Calculated properties

crystal; space group; functional; result
vanadium molybdenum nitride V5MoN6; P-62m; r²SCAN; electronic density of states near the Fermi level (within about 0.4 eV) 0.223 states/eV per atom
Sc2S2Se; Immm; PET-MAD-S 1.6 (machine-learned potential); min. optical phonon freq. at Γ (imag. as negative) 70.63 cm⁻¹